Computed values

compound & space group & method & result \\
\hline
Na2PdAs2 & Cmcm & r2SCAN+rVV10 & shear modulus 10 GPa; Young's modulus 28 GPa \\
orthorhombic perovskite lanthanum manganite & - & r2SCAN+U & spin polarisation of a current along its best direction 0.0 %; largest altermagnetic splitting 0.00 eV; mean altermagnetic splitting 0.000 eV; lead of the best altermagnetic order over the best other -92.8 meV per magnetic atom \\